formula & symmetry & case & method & remark & result \\
\hline
a-SiO$_2$ with 1.4 free OH/nm² & - & reaction Si(SCH3)3* + CH3SH(g) → Si(SCH3)4* + H* (on O) at a top Si atom (originally bonded to 4 O), in-plane supercell area: 1.45 nm2 & ωB97M-V//r2SCAN+rVV10 & not checked against measurements; a state is an ion pair, not a neutral adsorbed molecule; a state may be metastable; one patch of a glass that a learned potential made; the site is in a strained three-membered ring; the surface is metastable, as it has a lower form & ligand uptake energy (negative = exothermic) -0.08 eV \\
bixbyite In2O3 & Ia-3 & Mg on In's site next to Zr on In's site, charge +1, spin 1/2, on the In site with 6 O at a mean 2.18 Å and the In site with 6 O at a mean 2.19 Å, about C1 symmetry, nucleus: In with 6 O at 2.12 to 2.29 Å, 2.29 Å from the atom with the most spin & HSE06 & the isotropic part lacks core polarization & ¹¹⁵In HFC tensor principal value closest to zero -46.9 MHz; intermediate-magnitude principal value of the ¹¹⁵In hyperfine tensor -48.7 MHz; ¹¹⁵In hyperfine A-tensor eigenvalue with the largest absolute value -54.6 MHz \\
Sc/H co-substituted tetragonal Hf$_{0.5}$Zr$_{0.5}$O$_2$ of space group P42/nmc, with Sc on 6.25% of cation sites and H on 3.12% of anion sites & - & fully relaxed, single Hf$_{15}$Zr$_{15}$Sc$_2$O$_{62}$H$_2$ SQS & r2SCAN+rVV10 & - & crystal volume per cation-sublattice site 33.11 Å3 \\
wurtzite aluminum nitride & - & pair made of beryllium on the aluminum site and carbon on the nitrogen site (Be$_{Al}$–C$_{N}$), charge +4, C1 symmetry, local vibrational mode: the highest of 3, mainly a stretch of N-C & HSE06 at r2SCAN's lattice & - & ω$_{harm}$ (72-site cell, 1 k-point) 1233 cm-1 \\
O interface diffusion at the Ir(111) ∥ β-Si$_3$N$_4$(0001) CSL interface & - & near-coincidence 25:3 cell, rotated through 30°, Si$_3$N$_4$ layer under 3.2% and 3.2% in-plane strain & RPBE & the same calculation in r2SCAN missed its lab check; an idealized interface; metastable, as the host can rebuild around the defect; some host atoms leave their sites in the lowest form & barrier to interstitial diffusion of O along [$\bar{1}$01] 2.30 eV; barrier to interstitial diffusion of O along [1$\bar{2}$1] 2.30 eV \\
tetragonal (P42/nmc) Hf0.5Zr0.5O2 with Lu on 6.25% of the cation sites and compensating vacancies on 1.56% of the O sites & - & clamped to the polar phase's (001) plane at 0% biaxial strain, in its own lowest orientation, one quasi-random Hf15Zr15Lu2O63 cell & LDA & the same calculation in r2SCAN+rVV10 missed its lab check; the tetragonal cell is distorted, and is tetragonal only on average & energy relative to the polar o-phase (Pca2_1) film 23.5 meV per formula unit \\
hydroxylated monoclinic HfO$_2$($\bar{1}$11) with terminal and bridging OH densities of 2.3 and 2.3 nm⁻² respectively & - & band of the C-C stretch of CH3 bonded to C (mixed with the C-C stretch of CH2 bonded to C and Si; one mode per cell) at the reacting site after the step O-H* + Si(nPr)Cl3 → O-Si(nPr)Cl2* + HCl, slab model with a cell area of 1.3 nm² & r2SCAN+rVV10 & not checked against measurements; the product may have lower forms & IR intensity per cell with the field normal to the surface 0.1 km/mol \\
lanthanum and scandium co-doped monoclinic ZrO$_2$ (P21/c) on 6.25% and 6.25% of cation sites respectively, with 3.12% of O sites vacant for charge compensation & - & fully relaxed, single Zr$_{28}$La$_2$Sc$_2$O$_{62}$ SQS & r2SCAN & - & average clamped static dielectric constant 20.6; lowest eigenvalue of the clamped static dielectric tensor 17.7; middle eigenvalue of the static dielectric tensor at fixed strain 21.2; largest principal static dielectric constant at fixed strain 22.9 \\
H(ads) on Rh(211) carrying 1.7 preadsorbed hfac ligands per square nanometre & - & 1.78 nm² cell, hfac: hexafluoroacetylacetonate & r2SCAN+rVV10//rev-vdW-DF2 & the same calculation in rev-vdW-DF2 missed its lab check on clean surfaces; the layer has a lower arrangement that the search missed; the search may have missed a lower arrangement of the layer; the slab's lower magnetic state isn't used & formation energy with H$_2$(g) as the reference state -0.64 eV \\
the aqueous cleavage of the Si-H bond of Si(SiH3)2(OH)-H (a cluster model of silicon) by water (helped by NH3) & - & 3 further explicit waters, etchant at 1 mol/L, associative path & B3LYP-D4/C-PCM & this method missed its lab check; rough, as its top isn't a saddle & free energy rise between the two structures that determine the ωB97M-V barrier (25 °C) 83.9 kJ mol⁻¹ \\
amorphous In-Ga-Zn-O (In:Ga:Zn = 1:2:1) & - & O atom (of those within 4 Å) whose 1s level changes most at an O vacancy (charge +2) & LAK on r2SCAN geometries & such values missed their lab check; a learned potential made the glass; some sites aren't minima in HSE06; some sites include a lasting rearrangement of the glass & ⟨abs(C_Q)⟩ of ¹⁷O over 3 sites bonded to 3 Ga 5.41 MHz; average magnitude of C_Q = e²qQ/h for ¹⁷O over the 3 sites with a bonding environment of 2 In and 1 Ga 4.77 MHz; average magnitude of C_Q = e²qQ/h for ¹⁷O over the 3 sites with a bonding environment of 1 In and 2 Ga 4.82 MHz; mean absolute value of C_Q(O-17) over the 4 sites bonded to 1 In, 2 Ga plus 1 Zn 3.31 MHz \\
F-substituted 2H-WSe$_2$ (P63/mmc, 6.25% of the Se sublattice, 2.0×10²¹ dopants/cm³) & - & 3D bulk layered phase, charge-neutral ordered dopants, undoped r2SCAN+rVV10 cell, dopant site with only a mirror plane (m), no spin-orbit & HSE06 on r2SCAN+rVV10 geometries & not checked against measurements; another form is close in energy, and other methods may prefer it & majority-spin energy shift due to doping of the lowest-lying state of the split conduction band bottom -0.030 eV; spectral weight of the lowest majority-spin level of the split conduction band minimum 45 %; 2nd-lowest majority-spin CBM sublevel shift (doped minus undoped) 0.011 eV; spectral weight of level 2 (second-lowest in energy) of the split conduction band edge, majority spin 8 %; majority-spin ΔE$_{CB}$ of the third-lowest split conduction band edge level on doping 0.163 eV; spectral weight of the third-lowest component of the split conduction band edge, spin majority 21 % \\
SiHN(C(CH$_3$)(NCH$_3$))(CH$_3$) adsorbed on Co/Si-terminated CoSi$_2$(110) & - & - & rev-vdW-DF2 & this method missed its lab check & formation energy relative to CH$_4$(g), NH$_3$(g), SiH$_4$(g) and H$_2$(g) 2.41 eV \\
β-phase Si$_3$N$_4$ (10$\bar{1}$0) surface with areal densities of 4.5 NH$_2$/nm² and 4.5 NH/nm² & - & band of the symmetric C-H stretch of CH3 bonded to Si (3 modes per cell) at the reacting site after the step N-H* + SiMe3(NMe2) → N-SiMe3* + HNMe2, slab model with a cell area of 1.3 nm² & r2SCAN+rVV10 & such values missed their lab check in r2SCAN+rVV10; the product may have lower forms & intensity-weighted centroid of the harmonic frequencies 3007 cm-1; anharmonic wavenumber ν̃_anh (Morse approximation) 2879 cm-1; ν̃_harm with H replaced by ²H 2161 cm-1 \\
rearranged form of amorphous Al2O3 with OH, then modified (added HF: 3.6 per nm²) & - & recoil ejection of AlF from the surface, kick along the outward normal to the group AlF as a whole with ligands that it shared with its neighbours, which has 5 Al-O and 1 F-Al bonds to the surface and whose Al lies 3.63 Å below the highest atom, 1.11 nm² cell at 0 K & RPBE on r2SCAN geometries & not checked against measurements; a learned potential made the glass & energy cost of removing a neutral AlF group with both fragment and surface held rigid 11.60 eV \\
zincblende gallium(III) arsenide & F$\bar{4}$3m, No. 216 & pair made of copper on the gallium site and hydrogen at an interstitial site (Cu$_{Ga}$–H$_{i}$), total magnetic moment 1 μB for q = 0 and 0 μB for q = -1 & HSE06 & from an extrapolated curve; such barriers missed their lab check, and real ones can be far lower & height of the crossing point above the initial-state minimum in the configuration coordinate diagram, hole capture at q = -1 0.05 eV; Marcus barrier for hole capture in charge state -1 0.03 eV \\
surface step Si$_2$H$_6$* + Cl* → SiH$_3$SiH$_2$* + HCl* on the Si-terminated TaSi$_2$(10$\bar{1}$2) surface carrying 9.2 preadsorbed Cl per nm² & - & periodic surface cell of 1.53 square nanometres & RPBE//rev-vdW-DF2 & not checked against measurements; the surface itself rearranges; the layer rearranges into a lower form than its reference; it may split as it lands; the layer rearranges into a higher form than its reference, and a lower one may exist; an adsorbed state may be short-lived; the layer has a lower arrangement that the search missed; may include a further rebuilding of the surface; the layer is metastable & ΔE of reaction with adsorbates at infinite separation 0.80 eV \\
diamond cubic silicon & Fd$\bar{3}$m, No. 227 & pair made of a sulfur substitutional and nitrogen at an interstitial site (S$_{Si}$–N$_{i}$), charge 0, spin 1/2, about Cs symmetry, nucleus: Si with 4 Si at 2.36 to 2.37 Å, 3.8 Å from the atom with the most spin, mean of 2 alike & DD-PBE0 on HSE06 geometries & the cell is far too small for this state & spin-up minus spin-down electron count in the atom's Voronoi cell 0.015 electrons \\
one chlorine atom introduced into the amorphous TiN structure & - & in one cell, at the highest saddle of the easiest endless path, with nearby atoms Ti 2.23, Ti 2.39, Ti 2.46, Ti 2.54, N 2.55, Ti 2.66, Ti 2.76 Å away & r2SCAN & a learned potential made the glass & net Bader charge of the chlorine atom -0.75 e; approximate partial atomic volume of chlorine 26.3 Å3; Δr$_{max}$ over all host atoms (found for N) 1.55 angstrom \\
amorphous phase of MgSiO$_3$ & - & one N2 molecule, at one cell's bottleneck, in a ring of 2 Mg, 4 Si and 6 O atoms, centred 1.88 Å from the nearest atom of the undisturbed glass, closest contact N to O 2.25 Å & r2SCAN+rVV10 & not checked against measurements; a learned potential made the glass; a lower path may be missing & percolation barrier for permeation through the glass, measured from the free gas 2.99 eV; activation energy for diffusion, from the most stable site to the top of the easiest path through the glass 2.59 eV; change in the permeation barrier due to zero-point motion 0.08 eV \\
Ga vacancy near the interface between HfO$_2$ and GaN(0001) & - & 6.1 Å inside GaN from its Ga-polar (0001) interface with HfO$_2$ (interface 1), bonded to 4 N & HSE06 & one site in one model & net magnetic moment (spin only) in charge state -2 1 μ_B; shortest N···N separation across the vacancy, charge state -2 3.48 angstrom; maximum Hirshfeld spin moment on a single atom (N), charge state -2 0.74 μ_B \\
monoclinic zirconium dioxide & - & platinum on the zirconium site (Pt$_{Zr}$), total magnetization (μB): 1 for q = -3, 0 for q = -4, metastable minimum for q = -4 & HSE06 & one charge is never the lowest (negative U); it has rearranged away from the named sites; such barriers missed their lab check, and real ones can be far lower & classical electron trapping barrier from configuration-coordinate potential energy curves, defect charge -3 before capture 0.12 eV; Marcus barrier for electron capture in charge state -3 0.10 eV \\
amorphous phase of GeS$_2$ & - & reaction S-S + HCl → S-Cl + H-S of one molecule with one S-S bond, at a representative 2.06 Å bond whose attacked S binds 1 S and 1 Ge and whose leaving S binds 1 S and 1 Ge at 100° to the bond & r2SCAN+rVV10 & this method missed its lab check on reaction energies; a learned potential made the glass; the molecule splits at another bond first & change in Gibbs free energy on reaction at 1 bar per gaseous species and 25 °C 1.27 eV; change in Gibbs free energy on reaction at 1 bar per gaseous species and 400 °C 1.83 eV; change in Gibbs free energy on reaction at 1 bar per gaseous species and 900 °C 2.54 eV \\
bare (110)-oriented copper surface & - & ordered monolayer of the carboxylic acid C9H18O2 (R-COOH → RCOO* + ½ H2, R = octyl), areal density 4.46 nm⁻², 2-molecule supercell & BEEF-vdW on rev-vdW-DF2 geometries & this kind of calculation missed its lab check; such changes were mostly too negative; a thicker slab binds a little more weakly & WF shift vs. uncoated substrate -0.13 eV \\
amorphous ternary oxide containing gallium and zinc in a mole ratio of 2 to 1 & - & H atom (neighbours Ga at 1.54 Å (which has 3 O), Zn at 1.98 Å (4 O); nearest O at 2.37 and 2.54 Å) at an O vacancy with one H 3.5 Å away (charge -1; as H on metal; the missing O was bonded to 2 Ga and 1 Zn; the metals nearest to the vacant site are Ga at 1.3 Å, Ga at 1.8 Å, Zn at 2.1 Å, Ga at 3.2 Å and Ga at 3.5 Å) & HSE06 on r2SCAN geometries & such values missed their lab check, which had only other elements; a learned potential made the glass; metals trap two of the electrons & electric quadrupole coupling constant C_Q of the ²H nucleus 0.079 MHz; electric field gradient asymmetry parameter 0.18 \\
amorphous In-Zn oxide (In:Zn = 5:1) & - & O atom (bonded to 3 In and 1 Zn; 2.94 Å from the defect) at interstitial H (charge -1; as a hydroxyl; nearest metals Zn at 2.4 Å, Zn at 2.4 Å, Zn at 2.5 Å, In at 2.5 Å and In at 3.1 Å) & r2SCAN & not checked against measurements; a learned potential made the glass; metals trap two of the electrons, and in HSE06 such forms are almost never as stable as charge +1; includes a lasting rearrangement of the glass; without the cell's charged background, about 0.2 eV higher per unit of positive charge; with the core hole its sign may differ & O 1s BE shift (initial state only) vs. mean O BE of the defect-free film -0.11 eV; O 1s binding energy shift in the initial-state approximation, relative to the same atom without the defect 0.07 eV \\
TS1 for HF cleavage of the Si-N bond in Si(NH$_2$)F$_2$-NHSiH$_3$, a Si3N4 cluster model, in the presence of HCl in water & - & 3 further explicit waters, etchant at 1 mol/L, its parts already together, associative path; at this point: Si-F forms & ωB97M-V/SMD//B3LYP-D4 & - & Si–N(leaving group) Wiberg bond index 0.89; IAO-derived charge of the silicon center 2.02 e; IAO charge on the leaving N -1.21 e \\
amorphous In-Ga-Zn-O (In:Ga:Zn = 1:4:1) & - & O atom (bonded to 3 Ga; 2.98 Å from the defect) at an O vacancy (charge 0; the missing O was bonded to 1 In and 3 Ga; nearest metals Ga at 1.5 Å, Ga at 2.0 Å, Ga at 2.4 Å, In at 2.5 Å and Ga at 3.2 Å) & LAK on r2SCAN geometries & such values missed their lab check; a learned potential made the glass & ¹⁷O C_Q 4.90 MHz \\
NiSi$_2$ (nickel disilicide) & Fm$\bar{3}$m, No. 225 & randomly placed W atoms on Ni sites, concentration 9% on the nickel sublattice, 2.9 per 100 sites overall & LDA on PBEsol geometries & - & N(E$_F$) 0.28 states/(eV atom) \\
a 4-layer stack of WSi2N4 in AbBcBbA CaAbAaC AbBcBbA BcCaCcB stacking & - & sites lettered from the bottom, anions in capitals & optB86b-vdW & not checked against measurements & valence band edge E$_v$ relative to the vacuum above the top surface -5.001 eV; E$_{CBM}$ w.r.t. the vacuum above the top surface -3.233 eV \\
solution-phase reaction CH$_3$C(O)OOH + SiF$_3$(SiF$_3$) → CH$_3$COOH + SiF$_3$(OSiF$_3$) (solvent: water) & - & pure water as a continuum only, non-dissociated solutes at 1 mol/L & r2SCAN-D4/SMD//B3LYP-D4 & checked against only a few measurements & Gibbs free energy change for the reaction at 25 °C -572.4 kJ mol⁻¹ \\
H$_3$PO$_4$-mediated Mo–O bond scission in the MoO$_3$ model cluster MoO$_2$(OH)-OMoO$_2$OH in water & - & extra explicit waters: 3, etchant: 1 M, path: new group binds to the metal first & ωB97M-V/SMD//B3LYP-D4 & this method missed its lab check; the metal has fewer neighbors than in many solids, so may react far more easily than its film; the metal may hold too few waters; ωB97M-V's barriers on metals are below measured ones; forms with a further bridge, which can be much lower, were left out & electronic part (gas phase) of the Gibbs activation barrier at 25 °C 9.0 kJ mol⁻¹; continuum solvation correction ΔΔG_solv to the free-energy barrier at 25 °C 38.0 kJ mol⁻¹; vibrational zero-point term in the activation Gibbs energy at T = 25 °C -9.9 kJ mol⁻¹; thermal correction to ΔH‡ at 25 °C (ZPE not included) 0.3 kJ mol⁻¹; entropic barrier −TΔS‡ at 25 °C -1.7 kJ mol⁻¹ \\